Calculated properties

polar Pca2₁ phase of Hf0.5Zr0.5O2 with 6.25 cat.% Si, (001) film with εxx = εyy = -2% in the film plane, one Hf15Zr15Si2O64 SQS supercell, homogeneous reversal via space group Pbcm, O atoms traversing the cation planes by HSE06 on r2SCAN+rVV10 geometries (remark: not checked against measurements) → ferroelectric switching barrier 182.1 meV per formula unit
Pca21-phase ZrO2 doped with 3.12% Gd and 3.12% Ga (cation-site basis) and containing 1.56% compensating O vacancies (O-site basis), stress-free, single Zr30GdGaO63 special quasirandom structure, collective polarization reversal through the Pbcm intermediate with oxygen crossing the cation planes by HSE06 on r2SCAN+rVV10 geometries (remark: not checked against measurements) → ferroelectric switching barrier 149.5 meV per formula unit